Computed values

the reaction O3* → O2* + O* on Ir(111) precovered with 1.2 (EtCp) per nm² (1.61 nm² cell) was studied in harmonic transition-state theory on optB88-vdW//rev-vdW-DF2 (remark: the same calculation in rev-vdW-DF2 missed its lab check on clean surfaces' barriers; an adsorbed state may be short-lived; it may split as it lands; no saddle, as the path falls straight to the products), where its log10 k$_{fwd}$ (s⁻¹) at 200 °C equals 11.8, its log10 k$_{fwd}$ (s⁻¹) at 300 °C equals 11.9 and its log10 k$_{fwd}$ (s⁻¹) at 400 °C equals 12.0.